Computed values

- tetragonal Co14Ni intermetallic in P42/mnm, B in an interstitial position (B(i)): DFT-r2SCAN interstitial boron binding energy -0.42 eV, volume occupied by a single inserted B atom 6.9 Å3, difference in total cell magnetic moment (with minus without one interstitial B atom) -0.67 μB